DFT results

crystal; space group; functional; result; experiment
BaIrSi; P213; PBEsol, harmonic; "softest optical mode frequency at q = 0 in GGA-PBEsol (negative if unstable) 56 cm^-1; PBEsol maximum zone-center phonon frequency without the nonanalytic term 370 cm^-1; lowest phonon frequency at cell-doubling q-points (PBEsol, negative if imaginary) 39 cm^-1; largest imaginary phonon frequency from PBEsol (shown as negative, 0 if none) 0 cm^-1; maximum lattice vibrational frequency at the PBEsol level 373 cm^-1; average phonon frequency (PBEsol) 154 cm^-1"; -
Cu2Li3P2; R-3m, No. 166; phonons alone in PBEsol, at 300 K; 300 K mean free path of conduction electrons 14.6 nm; -
cubic BaSnO3; Pm-3m; PBE with ACBN0's U's; average ACBN0 Hubbard U on the p orbitals of the most electronegative anion 7.6 eV; -
CdLiBS3; Cc, No. 9; r2SCAN+rVV10; "crystal density 3.17 g cm⁻³; energy relative to competing phases 52 meV atom⁻¹; cohesive energy of the solid 3.91 eV per atom"; -
AgSiF5; I-4; r2SCAN+rVV10; calculated electronic band gap 3.30 eV; -
NaSr2SbS4; Cm; r2SCAN with spin-orbit coupling; "valence-band-edge spin splitting calculated with r²SCAN 19 meV; Rashba parameter at the VBM (r2SCAN) 0.37 eV Å; r2SCAN share of the spin texture along one axis near the VBM 64 %; r2SCAN spin splitting at the conduction band minimum 25 meV; Rashba parameter at the conduction band minimum (r2SCAN) 0.65 eV Å"; -
Al2MgSi2; P-3m1, No. 164; DFT (r2SCAN); formation energy per atom -0.02 eV per atom; -
LiBF4; I-4; r2SCAN+rVV10; "crystal density 1.96 g cm⁻³; cohesive energy of the solid 5.08 eV per atom"; LiBF4 (P3121): density = 1.967 g/cm³
Ga2CaP2; P6_3/mmc, No. 194; r2SCAN, averaged at 300 K; direction-averaged hole mass 0.20 m0; -
Mo4NbHf; C2/m, No. 12; DFT (r2SCAN); cell volume per atom 16.8 Å3/atom; -
ilmenite-type zinc metagermanate; R-3, No. 148; hybrid DFT (HSE06); cell volume per atom 9.9 Å3/atom; -
yttrium hydride oxide; Pnma, No. 62; r2SCAN+rVV10; formation energy per atom -2.54 eV per atom; -
FeLiSi; P2_1/m, No. 11; DFT (r2SCAN); formation energy per atom -0.13 eV per atom; -
ZnCs2O2; I4/mmm, No. 139; DFT (r2SCAN); cell volume per atom 26.8 Å3/atom; -
Pt3CuAl8; R-3m; DFT (LDA); formation energy per atom -0.73 eV per atom; -
InMg2Li2; R-3m, No. 166; DFT (r2SCAN); "crystal density 3.01 g cm⁻³; energy relative to competing phases 30 meV atom⁻¹; cohesive energy of the solid 2.00 eV per atom; Fermi-level density of states 0.26 per eV per atom"; -